{"formula": "reaction Ru(tmm)(CO)3* + O* → Ru(CO)3* + CH2C(CH2)CH2O* on Ru(10-15)", "case": "tmm: trimethylenemethane", "xc": "rev-vdW-DF2", "remark": "this method missed its lab check; the saddle is only one stage's, and another may be higher; a much lower path may exist; DFT didn't follow the whole path", "activation energy relative to the separately adsorbed reactants [eV]": 2.89}